DFT results

| formula | symmetry | functional | result |
|---|---|---|---|
| VRhPdCu | P4mm | r2SCAN | V 3d contribution to N(EF) in states per eV per V atom 0.75; Rh 4d contribution to N(EF) in states per eV per Rh atom 0.20; Pd 4d contribution to N(EF) in states per eV per Pd atom 0.15; Cu 3d contribution to N(EF) in states per eV per Cu atom 0.053 |
| Co2(AsO4)(OH) | Pnnm | r2SCAN+U | distance to the convex hull 0.0 meV/atom; D_calc 4.20 g/cm3 |